First-principles data

crystal  case  theory  remark  lower bound on the transition state's imaginary frequency [cm-1]
α-cristobalite SiO2(101) with 4.9 single silanols per nm²  reaction O-SiH2I* + NH3 → O-SiH2(NH2)* + HI (co-reactant's ligand exchange; following O-H* + SiH2I2 → O-SiH2I* + HI; the grafted Si is bonded to one O of the surface), 1.63 nm² cell  r2SCAN+rVV10  the saddle covers only part of the step  69
2×1-reconstructed Si(001) with all other surface sites terminated by Cl  reaction SiCl4(g) → SiCl3* + Cl* (dissociative adsorption) at the two atoms of one dimer (bare Si and bare Si), 2.36 nm² supercell  r2SCAN+rVV10  so low a frequency is only rough  126
Si0.5Ge0.5(100)-(2×1), with one H on each dimer atom  etch step (*Ge)2(*GeH)SiF + HF(g) + H2O(g) → (*Ge)2SiF2 + *GeH2 + H2O(g) (HF breaking the Si-Ge dimer bond, with H2O as the proton's relay), at a site where one Si atom starts bonded to F at 1.61, Ge at 2.38, Ge at 2.39, Ge at 2.45 Å, 1.22 nm² cell  r2SCAN+rVV10  one random arrangement of the alloy; the saddle covers only a later part of the step  306
NH2/NH-terminated a-Si3N4 (4.3 NH2 nm⁻², 4.3 NH nm⁻²)  etch step (*N)2SiF2 + HF(g) → (*N)SiF3 + *NH (HF breaking the Si-N back bond, with a neighbouring group of the surface as the proton's relay; once the site has reacted with 1 HF; the site also has a dative bond to *NH), at the Si that starts bonded to F at 1.64, F at 1.68, N at 1.86, N at 1.96 and N at 1.97 Å, whose 1.86 Å bond breaks, 1.16 nm² cell  r2SCAN+rVV10  one patch of a glass that a learned potential made; one site of one small amorphous model; the surface is metastable, as it has a lower form; so low a frequency is only rough  132